compound	space group	case	theory	remark	result
monoclinic ordered Sc₀.₁₂₅In₀.₇₅Al₀.₁₂₅N	C2/m	Cd dopant on an In site (site 2 of 3), 1-in-12 replacement	r²SCAN	-	unit-cell parameter a 21.27 Å; unit-cell parameter b 3.229 Å; lattice constant c 5.595 Å; ⟨d_NN⟩ (dopant site, 6-fold coordination) 2.367 Å; volumetric strain based on volume per atom 0.283 %
monoclinic Ta-Mo compound TaMo(010) surface	C2/m	d_slab = 9.0 Å	HSE	-	near-Fermi-level density of states (DOS, window half-width ≈ 0.2 eV) 0.643 states/eV per atom
orthorhombic CHf₆N₇Zr₂	Pmmm	-	r²SCAN	-	unit-cell parameter a 4.551 Å; unit-cell parameter b 4.553 Å; lattice constant c 9.132 Å
rock-salt TaC	Fm-3m	Zn substituting for Ta, 1 in 27	r2SCAN+SOC	-	energy of substitution 3.36 eV
BaSn2O3	Imma	(001) surface, 10.3 Å film	HSE	doubtful: it includes the strain energy of another functional's geometry	surface formation energy 0.21 J/m²
tetragonal zirconium palladium silicide ZrPd₂Si₂	I4/mmm	neutral Zr vacancy, 25 atoms per supercell, pure elements as reference	AM05	doubtful: it includes the strain energy of another functional's geometry	defect formation energy 3.82 eV
orthorhombic ordered Hf₀.₂₅Zr₀.₅Ti₀.₂₅O₂(010) surface	Imm2	d_slab = 10.1 Å	HSE	doubtful: a label or description may not fit the structure that was computed	computed band gap 3.76 eV
orthorhombic titanium iridium germanide TiIrGe	Pnma	-	r2SCAN+SOC	-	near-Fermi-level density of states (DOS, window half-width ≈ 0.4 eV) 0.645 states/eV per atom